Calculated properties

[vdW-DF-C09] cubic Cd₇Ag (Fm-3m) (remark: doubtful): ΔH_mix from the Fm-3m end members Cd and Ag = -16.40 meV atom⁻¹